DFT results

BiCuW2O8 (P-1, triclinic) was studied in r2SCAN + SOC (remark: The undoped crystal's own electrons and holes change the coefficient by 10 μV/K or more up to 10¹⁸ per cm³ at 600 K and up to 10¹⁹ at 900 K, and the second set's often at heavier doping and lower temperature too. Those values, of which some even have their sign reversed, hang on the gap, and on giving electrons and holes the same relaxation time. r2SCAN usually makes a gap too narrow. HSE06 gives these bands a gap of 1.81 eV; The holes are so heavy that they may hop rather than move in bands, which the calculation assumes), where its thermoelectric power of the undoped crystal at 600 K equals -599 μV K⁻¹ and its thermoelectric power of the undoped crystal at 900 K equals -426 μV K⁻¹. Within HSE06 + SOC, Sr8P5F (I-4, tetragonal) is found to have an intrinsic Seebeck coefficient along the a axis at 900 K of -116 μV K⁻¹ and an intrinsic c-axis thermopower at 900 K of -744 μV K⁻¹. TbPdAs (Pnma, orthorhombic) was studied in r2SCAN + SOC (remark: The undoped crystal's own electrons and holes change the coefficient by 10 μV/K or more up to 10¹⁹ per cm³ at 300 K, up to 10²⁰ at 600 K and up to 10²⁰ at 900 K, and the second set's often at heavier doping and lower temperature too. Those values, of which some even have their sign reversed, hang on the overlap, and on giving electrons and holes the same relaxation time. r2SCAN can close a real gap. In the DFT code and without spin-orbit coupling, HSE06 gives these bands no gap), where its thermoelectric power of the undoped crystal at 300 K equals 5 μV K⁻¹, its thermoelectric power of the undoped crystal at 600 K equals -8 μV K⁻¹ and its thermoelectric power of the undoped crystal at 900 K equals -22 μV K⁻¹. Ag2GeSiTe4 (Fmm2, orthorhombic) was studied in r2SCAN + SOC (remark: The undoped crystal's own electrons and holes change the coefficient by 10 μV/K or more up to 10¹⁸ per cm³ at 300 K, up to 10¹⁹ at 600 K and up to 10²⁰ at 900 K, and the second set's often at heavier doping and lower temperature too. Those values, of which some even have their sign reversed, hang on the gap, and on giving electrons and holes the same relaxation time. r2SCAN usually makes a gap too narrow. HSE06 gives these bands a gap of 0.41 eV), where its intrinsic c-axis thermopower at 300 K equals -19 μV K⁻¹, its intrinsic c-axis thermopower at 600 K equals -12 μV K⁻¹ and its intrinsic c-axis thermopower at 900 K equals -17 μV K⁻¹. SrNbO2N (Ima2, orthorhombic) was studied in r2SCAN + SOC (remark: The undoped crystal's own electrons and holes change the coefficient by 10 μV/K or more up to 10¹⁹ per cm³ at 900 K, and the second set's often at heavier doping and lower temperature too. Those values hang on the gap, and on giving electrons and holes the same relaxation time. r2SCAN usually makes a gap too narrow. HSE06 gives these bands a gap of 1.37 eV), where its intrinsic Seebeck coefficient along the a axis at 600 K equals -54 μV K⁻¹, its intrinsic Seebeck coefficient along the a axis at 900 K equals -30 μV K⁻¹, its thermopower S (undoped, b direction, 600 K) equals -522 μV K⁻¹, its thermopower S (undoped, b direction, 900 K) equals -382 μV K⁻¹, its intrinsic c-axis thermopower at 600 K equals -515 μV K⁻¹ and its intrinsic c-axis thermopower at 900 K equals -678 μV K⁻¹. HgZnO2 (R-3m, rhombohedral) was studied in r2SCAN + SOC (remark: The undoped crystal's own electrons and holes change the coefficient by 10 μV/K or more up to 10¹⁸ per cm³ at 900 K, and the second set's often at heavier doping and lower temperature too. Those values hang on the gap, and on giving electrons and holes the same relaxation time. r2SCAN usually makes a gap too narrow. HSE06 gives these bands a gap of 2.28 eV), where its thermoelectric power of the undoped crystal at 600 K equals -470 μV K⁻¹ and its thermoelectric power of the undoped crystal at 900 K equals -297 μV K⁻¹. Within r2SCAN + SOC, HgCdTe2 (Cm, monoclinic) (remark: The undoped crystal's own electrons and holes change the coefficient by 10 μV/K or more up to 10¹⁸ per cm³ at 300 K, up to 10¹⁹ at 600 K and up to 10¹⁹ at 900 K, and the second set's often at heavier doping and lower temperature too. Those values, of which some even have their sign reversed, hang on the gap, and on giving electrons and holes the same relaxation time. r2SCAN usually makes a gap too narrow. HSE06 gives these bands a gap of 0.46 eV) is found to have an undoped thermopower at 300 K with ∇T along the direction of best electrical conduction of -143 μV K⁻¹, an undoped thermopower at 600 K with ∇T along the direction of best electrical conduction of -98 μV K⁻¹, an undoped thermopower at 900 K with ∇T along the direction of best electrical conduction of -82 μV K⁻¹, a thermopower S at 300 K (undoped, direction of second-highest electrical conductivity) of -141 μV K⁻¹, a thermopower S at 600 K (undoped, direction of second-highest electrical conductivity) of -97 μV K⁻¹ and a thermopower S at 900 K (undoped, direction of second-highest electrical conductivity) of -82 μV K⁻¹. Within r2SCAN + SOC, CaAg2GeSe4 (I222, orthorhombic) (remark: The undoped crystal's own electrons and holes change the coefficient by 10 μV/K or more up to 10¹⁸ per cm³ at 300 K, up to 10¹⁹ at 600 K and up to 10¹⁹ at 900 K, and the second set's often at heavier doping and lower temperature too. Those values hang on the gap, and on giving electrons and holes the same relaxation time. r2SCAN usually makes a gap too narrow. HSE06 gives these bands a gap of 0.63 eV) is found to have an intrinsic c-axis thermopower at 300 K of 121 μV K⁻¹, an intrinsic c-axis thermopower at 600 K of 91 μV K⁻¹ and an intrinsic c-axis thermopower at 900 K of 84 μV K⁻¹. Cd4Te2SeS (I-42m, tetragonal) was studied in r2SCAN + SOC (remark: The undoped crystal's own electrons and holes change the coefficient by 10 μV/K or more up to 10¹⁸ per cm³ at 900 K, and the second set's often at heavier doping and lower temperature too. Those values hang on the gap, and on giving electrons and holes the same relaxation time. r2SCAN usually makes a gap too narrow. HSE06 gives these bands a gap of 1.16 eV), where its intrinsic Seebeck coefficient along the a axis at 600 K equals -445 μV K⁻¹, its intrinsic Seebeck coefficient along the a axis at 900 K equals -301 μV K⁻¹, its intrinsic c-axis thermopower at 600 K equals -544 μV K⁻¹ and its intrinsic c-axis thermopower at 900 K equals -370 μV K⁻¹. HfCoP (Pnma, orthorhombic) was studied in HSE06 + SOC, where its thermoelectric power of the undoped crystal at 300 K equals -27 μV K⁻¹, its thermoelectric power of the undoped crystal at 600 K equals -35 μV K⁻¹ and its thermoelectric power of the undoped crystal at 900 K equals -39 μV K⁻¹. Within HSE06 + SOC, LaInSe2 (Amm2, orthorhombic) is found to have a thermoelectric power of the undoped crystal at 300 K of 59 μV K⁻¹, a thermoelectric power of the undoped crystal at 600 K of 41 μV K⁻¹ and a thermoelectric power of the undoped crystal at 900 K of 41 μV K⁻¹. Within HSE06 + SOC, TlScS2 (P63/mmc, hexagonal) is found to have an intrinsic Seebeck coefficient along the a axis at 900 K of 32 μV K⁻¹ and an intrinsic c-axis thermopower at 900 K of 684 μV K⁻¹.